{"formula": "NiCoAs₂S₂", "sg": "#4", "xc": "r²SCAN", "maximum atomic magnetic moment μ_max [μ_B]": 0.61, "magnetisation μ0M [T]": 0.13, "absolute value of the spin polarization at EF [%]": 100, "FM stabilisation energy against the most favourable competing order [meV per magnetic atom]": 18}
{"formula": "BaPd₂Ga", "sg": "#59", "xc": "r2SCAN+rVV10", "modulus of elasticity in shear [GPa]": 20, "modulus of elasticity in tension [GPa]": 54}
{"formula": "Hf₃PtN(023) surface", "sg": "#63", "xc": "r²SCAN", "workfunction [eV]": 4.04}
{"formula": "Ag16Sn7TcTe8S16", "sg": "Fmm2", "xc": "r2SCAN+rVV10", "net magnetization [μ_B/atom]": 0.00}
{"formula": "Heusler Co₂FeGa(110) surface", "xc": "r²SCAN", "r2SCAN molecular adsorption energy of NH₃ [eV]": -0.67}
{"formula": "LaMgNi₂", "sg": "#62", "xc": "r²SCAN", "enthalpy of formation [eV atom⁻¹]": -0.20}
{"formula": "D03 trimanganese silicide", "case": "transition: Curie", "xc": "r2SCAN disordered spins", "TC^MFA (disordered spins) [K]": 439}
{"formula": "tetragonal Nb₅Ge₃(213) surface", "xc": "r²SCAN", "surface energy per unit area [J/m^2]": 2.03}